Calculated properties

At the DFT-PBEsol level, the (110) Y₅InSe₄ surface (I4/m) (slab thickness = 12.9 Å) shows a computed electronic band gap of 0.00 eV. According to hybrid DFT (HSE06), the (001) BiF₂Cl surface (Cmcm) (slab thickness = 3.6 Å) has a computed electronic band gap of 4.42 eV. According to hybrid DFT (HSE06), the (100) V₂In surface (I4/mmm) (slab thickness = 7.9 Å) has a computed electronic band gap of 0.00 eV. At the hybrid DFT (HSE06) level, the (001) V₂MoGe₆ surface (C222) (slab thickness = 6.6 Å) shows a computed electronic band gap of 0.00 eV.